First-principles data

tetragonal Gd2Be3W2O12 [I41/acd, tetragonal] / HSE06, on the structure from r2SCAN / ε_∞ 4.16
rhombohedral MgHfWO6 [R3, rhombohedral] / r²SCAN / ε_∞ 4.47 / frequency of the lowest-lying optic mode at the zone centre 147 cm-1 / top of the phonon spectrum at Γ with the LO–TO correction applied 939 cm-1 / mean infrared-active phonon frequency 198 cm-1
monoclinic ScGa3N4 [Cm, monoclinic] / r²SCAN / ε_∞ 5.78 / frequency of the lowest-lying optic mode at the zone centre 140 cm-1 / top of the phonon spectrum at Γ with the LO–TO correction applied 737 cm-1 / mean infrared-active phonon frequency 515 cm-1
K2CdGeSe4 [I-42m] / r2SCANh / ε_∞ 4.87 / frequency of the lowest-lying optic mode at the zone centre 62 cm-1 / top of the phonon spectrum at Γ with the LO–TO correction applied 295 cm-1